{"formula": "amorphous InGaZnO4", "case": "O atom (bonded to 1 In and 2 Ga; 3.53 Å from the defect) at an O vacancy (charge 0; the missing O was bonded to 1 In and 2 Ga; nearest metals Ga at 1.6 Å, Ga at 1.8 Å, In at 2.3 Å, Zn at 2.9 Å and Zn at 3.0 Å)", "xc": "HSE06 on r2SCAN geometries", "remark": "such values missed their lab check; a learned potential made the glass", "quadrupole coupling C_Q of ¹⁷O [MHz]": 5.77}
{"formula": "amorphous In-Ga-Zn oxide (In:Ga:Zn = 2:1:3)", "case": "O atom (bonded to 2 In, 1 Ga and 1 Zn; 3.81 Å from the defect) at an O vacancy holding one H (charge +1; as H on metal; the missing O was bonded to 1 In, 1 Ga and 2 Zn; nearest metals Ga at 1.8 Å, Zn at 2.0 Å, Zn at 2.4 Å, In at 2.6 Å and Zn at 3.5 Å)", "xc": "r²SCAN", "remark": "such values missed their lab check; a learned potential made the glass", "quadrupole coupling C_Q of ¹⁷O [MHz]": -1.58, "field-gradient asymmetry η": 0.79}